Q: What does r2SCAN50 give for a Caᵢ⁰ center in Ca₃STe₂ in P3̄m1 (cell size N_atoms = 24) (remark: doubtful: the moment doesn't fit the electron count, so bands are partly filled on this k-mesh)?
A: The computed widest band gap in the vicinity of the Fermi level is 1.900 eV, the computed HOMO-LUMO energy gap ΔEHL is 0.000 eV, the net spin magnetisation per cell is 1 μ_B and the largest atomic spin magnetic moment is 0.070 μ_B.

Q: What does MACE-MPA-0+D3(BJ) (machine-learned potential) give for a V_O⁰ center in SrHfO₃ in R3̄ (pure-element reservoirs, 30-atom supercell)?
A: The formation energy is 7.1 eV.

Task: estimate the optB86b-vdW result for GaAlAs₂ in Cm.
Answer: density of states within about 0.4 eV of the Fermi energy 0.387 states/eV per atom

Q: What does AM05 give for the (100) surface of Na2HgSnSe4 in I-4 (10.1 Å film)?
A: The ionization potential (IP) is 5.2 eV.

Q: What does DFT (r2SCAN) give for Ba₃SrSnS₅ in Cm?
A: The median of the energy distribution of optical transitions is 5.116 eV.

Task: estimate the r2SCAN+rVV10 result for the (10-11) surface of La6Al7 in R-3m (9.9 Å film).
Answer: E_surf 1.2 J/m²

Q: What does hybrid DFT (HSE06) give for the (101̄0) surface of Cs₂SnCl₆ in P3̄m1 (thickness t = 12.5 Å)?
A: The electron affinity (EA) is 3.0 eV.

Task: estimate the rSCAN result for In₃GaAl₄Sb₇As in Pm (remark: doubtful: it includes the strain energy of another functional's geometry).
Answer: E_f -0.3 eV atom⁻¹

Task: estimate the DFT (PBEsol) result for Mg2Pt3Pd8 in P-1.
Answer: density of states within about 0.4 eV of the Fermi energy 1.075 states/eV per atom, Voigt–Reuss–Hill shear modulus 65.10 GPa, isotropic Young's modulus in the Voigt–Reuss–Hill (VRH) scheme 175.0 GPa, Poisson's ratio (Hill) 0.344, longitudinal wave velocity of the polycrystalline aggregate 4.625 km/s and polycrystalline shear wave velocity 2.256 km/s

Task: estimate the DFT (PBEsol) result for a neutral Sb vacancy (site 2 of 4) in Al3PSb2 in Pm (48-atom cell, from the pure elements).
Answer: formation energy 3.1 eV

Q: What does DFT (PBEsol) give for the (0 1 0) surface of Cd₃Hg₂Se₂Te₃ in Cm (thickness t = 6.7 Å)?
A: The electron affinity (EA) is 4.1 eV.

Task: estimate the r2SCAN+rVV10 result for Pt2Se3Te in C2/m.
Answer: mean layer spacing 5.207 angstrom